When KHfO3 in C2/m, #12 is calculated with r²SCAN-L (remark: doubtful), the hole conductivity effective mass (directional harmonic mean) is 4.063 m_0.

We ran AM05 on Mg5Zn2O7 in I4/mmm, #139 and found that its hole conductivity effective mass (directional harmonic mean) is 0.831 m_0.

When KTlIn2F4 in Pm, #6 is calculated with MS0, the hole conductivity effective mass (directional harmonic mean) is 0.240 m_0.

When SrMgS2O8 in P-3m1, #164 is calculated with r2SCAN meta-GGA (remark: doubtful), the hole conductivity effective mass (directional harmonic mean) is 2.375 m_0.

When ZnTl2Se4 in I-4, #82 is calculated with TASK, the hole conductivity effective mass (directional harmonic mean) is 0.283 m_0.

We ran r2SCAN meta-GGA on Ba3La4O9 in R3, #146 (remark: doubtful) and found that its hole conductivity effective mass (directional harmonic mean) is 2.294 m_0.

When Ga2Al2N3P in Cmm2 is calculated with MS-PBEl (remark: doubtful: the gap is so narrow that the bands may be inverted), the hole conductivity effective mass (directional harmonic mean) is 0.533 m_0.

We ran DFT-LDA on ordered K0.5Na0.5ZnAs in P-3m1, #164 and found that its hole conductivity effective mass (directional harmonic mean) is 0.104 m_0.

When MgLa2HfO6 in R-3, #148 is calculated with r²SCAN+D3(BJ)-ATM, the hole conductivity effective mass (directional harmonic mean) is 1.097 m_0.

We ran TM on CaGaAlS4 in Cmcm, #63 (remark: doubtful: the cell isn't fully relaxed) and found that its hole conductivity effective mass (directional harmonic mean) is 1.407 m_0.

We ran r²SCAN+D3(BJ) on Mg2Al2S3Te2 in P-3m1, #164 and found that its hole conductivity effective mass (directional harmonic mean) is 0.366 m_0.

When Te5Se3O16 in Pm, #6 is calculated with r²SCAN+D3(BJ) (remark: doubtful), the hole conductivity effective mass (directional harmonic mean) is 1.231 m_0.

When CaCdVO4 in Cm, #8 is calculated with HSE06 hybrid DFT (remark: doubtful), the hole conductivity effective mass (directional harmonic mean) is 2.253 m_0.

When LaCuSeTe in R-3m is calculated with GGA-PBEsol, the hole conductivity effective mass (directional harmonic mean) is 0.368 m_0.

When ordered Sc0.25In0.5Al0.25N in R3m, #160 is calculated with GGA-PBEsol (remark: doubtful), the hole conductivity effective mass (directional harmonic mean) is 0.608 m_0.

When K4SiGeSb4 in I222 is calculated with r2SCAN meta-GGA, the hole conductivity effective mass (directional harmonic mean) is 0.812 m_0.